First-principles data

rhodium cluster (n = 2) on a bare IrO<sub>2</sub>(110) substrate, unreacted with the surface by RPBE (remark: the same calculation in r2SCAN+rVV10 missed its lab check; may include a change of the surface itself; the thin slab distorts) => relative energy of the upright or heaped isomer with respect to the flat-lying isomer 2.92 eV
Si dangling bond with three N back-bonds plus an added F atom near the interface between Si<sub>3</sub>N<sub>4</sub> and the polar faces of Al<sub>0.25</sub>Ga<sub>0.75</sub>N, 1.0 Å into the amorphous Si3N4 from interface 2, the N face, (000-1), of Al0.25Ga0.75N against Si3N4 by HISS (remark: one site in one model; a metastable level in HSE06; a lower structure may be missing; the carrier is trapped on other atoms nearby; the same calculation in HSE06 missed its lab check) => Fermi level position above the Al<sub>0.25</sub>Ga<sub>0.75</sub>N VBM where the stable charge state changes between +1 and 0 1.12 eV
interstitial oxygen just below the Si/Ti-terminated (210) surface of TiSi, axes b < c < a, the most weakly bound atom of an adsorbed layer of 5.1 O atoms/nm² (5 per cell), with the others left on the surface, most stable site up to 2.15 Å deep by rev-vdW-DF2 (remark: this method missed its lab check on pure metals) => energy with respect to surface-adsorbed O 1.17 eV
pristine Ag(111), ordered monolayer of the sulfonic acid C10H5F17O3S (R-SO3H → RSO3* + ½ H2, R = 1H,1H,2H,2H-perfluorodecyl) by optB88-vdW on rev-vdW-DF2 geometries (remark: not checked against measurements; a small difference, which magnifies errors) => grafting energy per additional molecule between grafting densities of 2.32 and 2.78 nm⁻² (negative = favourable) -2.8 eV, grafting energy per additional molecule between grafting densities of 2.78 and 3.47 nm⁻² (negative = favourable) -2.7 eV